- free-standing HfO<sub>2</sub> slab (parent phase: polar orthorhombic Pca21, orientation: (001), cation layers: 3), c-axis polarization, per 26 Å² cell: 1 extra OH⁻ on the positive side, 1 extra H⁺ on the negative side: PBEsol on r²SCAN+rVV10 geometries (remark: not checked against measurements) surface energy (mean of both faces, relative to the crystal and free H2O at 0 K) 1.25 J/m², energy relative to the bulk monoclinic (P21/c) phase and free H2O at 0 K 744.2 meV per cation, energy of the crystal that it was cut from relative to the bulk monoclinic (P21/c) phase 60.0 meV per cation, energy change from the bare film (per pair of charges put on the faces, taking up H2O, negative if favorable) -3.436 eV
- free-standing Hf<sub>0.5</sub>Zr<sub>0.5</sub>O<sub>2</sub> slab (parent phase: polar orthorhombic Pca21, orientation: (001), cation layers: 2), 1 × (F⁻ adsorbate on the positive side, substitutional F at an O site on the negative side) per 26 Å² cell, Hf and Zr occupying alternate planes, polar along c: r²SCAN on r²SCAN+rVV10 geometries (remark: not checked against measurements; it may have no barrier to the lower form; only metastable) surface energy (mean of both faces, relative to the crystal and free HF and H2O at 0 K) 0.93 J/m², energy relative to the bulk monoclinic (P21/c) phase and free HF and H2O at 0 K 823.4 meV per cation, vacuum level at the polarization's positive face minus that at its negative face 0.03 eV
- free-standing ZrO<sub>2</sub> slab (parent phase: polar orthorhombic Pca21, orientation: (001), cation layers: 8), c as the polar axis, uptake of 2 H<sub>2</sub>O per surface plus transfer of 1 H⁺ from the positive to the negative surface, cell area 27 Å²: one-shot HSE06 on r²SCAN+rVV10 orbitals and geometries (remark: not checked against measurements) surface energy (mean of both faces, relative to the crystal and free H2O at 0 K) -0.10 J/m², energy relative to the bulk monoclinic (P21/c) phase and free H2O at 0 K 42.2 meV per cation, energy of the crystal that it was cut from relative to the bulk monoclinic (P21/c) phase 62.4 meV per cation